Computed values

At the HISS+SOC level, a 2D sheet of SnWMoS$_6$ (Cm) (2-layer) shows an ionization potential of 6.16 eV.

According to PBEsol, Lu on the Ca site (site 1 of 2) in NaCa$_2$AgBr$_6$ (R3) (1 in every 6 substituted) has a substitution energy of 2.20 eV.